Simulation summary

anti-CdI2-type dititanium monoxide, compare: structure / PBEsol against the same structure / PBEsol total energy minus that of the lower structure in the attempt's report: 28 meV/atom
MgP2O6 (space group C2), compare: structure / PBEsol against the same structure / PBEsol total energy minus that of the lower structure in the attempt's report: 42 meV/atom
UO2(SO4) (uranyl sulphate) (space group P4_2/m), compare: structure / PBEsol against the same structure / PBEsol total energy minus that of the lower structure in the attempt's report: 38 meV/atom
B2 AuLu (space group Pm-3m), compare: structure / PBEsol against the same structure / PBEsol total energy minus that of the lower structure in the attempt's report: 7 meV/atom
PtMgGe (space group F-43m), compare: structure / PBEsol against the same structure / PBEsol total energy minus that of the lower structure in the attempt's report: 70 meV/atom
CaAl2S4 (calcium thioaluminate) (space group I-4), compare: structure / PBEsol against the same structure / PBEsol total energy minus that of the lower structure in the attempt's report: 54 meV/atom
SrB2O4 (strontium metaborate) (space group Pbcn), compare: structure / PBEsol against the same structure / PBEsol total energy minus that of the lower structure in the attempt's report: 43 meV/atom